Computed values

We ran PET-OMAD-S+D3(BJ) (machine-learned potential) on BiSbSe3 (R3m) and found that its V/N is 25.7 Å³ per atom.

We ran MACE-MPA-0+D3(BJ) (machine-learned potential) on Al$_{6}$GaP$_{7}$ (R3m) and found that its bulk modulus B is 99 GPa.